Simulation summary

formula, case, theory, remark, segregation energy from its most stable site in bulk W (negative if bound) (most stable site) [eV]
Si at the Σ19 (116)[1-10] symmetric tilt grain boundary in bcc W, 1.62 solute atoms per nm², RPBE, the same calculation in r2SCAN missed its lab check, -2.05